Task: estimate the DFT-r2SCAN result for interstitial F in amorphous InGaZnO4 of low density (5.24 g/cm³) (at a site where it rests at charge -1 as a fluoride ion, with F bonded to Zn at 2.13 Å, Zn at 2.17 Å, In at 2.28 Å, Fermi level at the conduction band minimum, against ½F2) (remark: a learned potential made the glass; not checked against measurements; one site in one model).
Answer: formation energy (charge -1) -3.12 eV

Q: What does optB88-vdW//rev-vdW-DF2 give for CCHCHCHCCHCHC on O-precovered Rh(111) (6.0 O/nm²) (1.01 nm² cell) (remark: the same calculation in rev-vdW-DF2 missed its lab check on clean surfaces; the layer rearranges into a higher form than its reference, and a lower one may exist)?
A: The formation energy (against CH4(g) and H2(g)) is 9.62 eV and the change in adsorption energy from the clean surface (positive if weaker) is 1.95 eV.

Q: What does optB88-vdW//rev-vdW-DF2 give for Al(hfac)(CH3) adsorbed on Al-terminated θ-CuAl2(001) (hfac: hexafluoroacetylacetonate) (remark: the same calculation in rev-vdW-DF2 missed its lab check)?
A: The formation energy (against Al(s), CH4(g), H2O(g), HF(g) and H2(g)) is 5.49 eV.

Task: estimate the RPBE//rev-vdW-DF2 result for SiICH3 on the Si-terminated PtSi(011) surface (axes b < a < c) (remark: the same calculation in rev-vdW-DF2 missed its lab check).
Answer: formation energy (against CH4(g), SiH4(g), HI(g) and H2(g)) -0.52 eV

Q: What does rev-vdW-DF2 give for CH3CHC on a tetragonal MoSi2(110) surface terminated by both Mo and Si atoms (remark: this method missed its lab check)?
A: The formation energy (against CH4(g) and H2(g)) is 2.01 eV.

Task: estimate the r2SCAN+rVV10//rev-vdW-DF2 result for CH adsorbed on (100)-oriented CoSi with Co/Si termination after predeposition of 12.8 Si atoms/nm² (1.17 nm² cell) (remark: the same calculation in rev-vdW-DF2 missed its lab check on clean surfaces; the slab's lower magnetic state isn't used).
Answer: formation energy (against CH4(g) and H2(g)) 1.68 eV and change in adsorption energy from the clean surface (positive if weaker) 0.44 eV

Q: What does RPBE//rev-vdW-DF2 give for cyclic C(CH2CH3)CH2CHCHCHCH adsorbed on the Mo(110) surface (remark: the same calculation in rev-vdW-DF2 missed its lab check)?
A: The formation energy (against CH4(g) and H2(g)) is 8.13 eV.

Q: What does optB88-vdW//rev-vdW-DF2 give for Co(PF2)(PF3) adsorbed on Al/Co-terminated CoAl(110) (remark: the same calculation in rev-vdW-DF2 missed its lab check; some starts fell apart, so it may be short-lived)?
A: The formation energy (against Co(s), HF(g), PH3(g) and H2(g)) is -4.82 eV.

Q: What does DD-PBE0 give for the O-site F dopant in amorphous InGaZnO (In/Ga/Zn = 1/1/2) (mean over sites, Fermi level at the conduction band minimum, against ½F2 and ½O2) (remark: a learned potential made the glass; not checked against measurements)?
A: The formation energy (charge +1) is -0.24 eV.

Q: What does rev-vdW-DF2 give for AlHCp adsorbed on Al/Ni-terminated NiAl(110) (remark: this method missed its lab check; some starts fell apart, so it may be short-lived)?
A: The formation energy (against Al(s), CH4(g) and H2(g)) is 4.68 eV.

Task: estimate the optB88-vdW//rev-vdW-DF2 result for SiClN(C(CH3)(NCH(CH3)2))(CH(CH3)2) adsorbed on Ni-terminated δ-Ni2Si(100) (axes b < a < c) (remark: the same calculation in rev-vdW-DF2 missed its lab check).
Answer: formation energy (against CH4(g), NH3(g), SiH4(g), HCl(g) and H2(g)) 2.96 eV

Q: What does r2SCAN+rVV10//rev-vdW-DF2 give for CH2NCH adsorbed on Ni/Si-terminated NiSi(111) (remark: the same calculation in rev-vdW-DF2 missed its lab check)?
A: The formation energy (against CH4(g), NH3(g) and H2(g)) is 2.09 eV.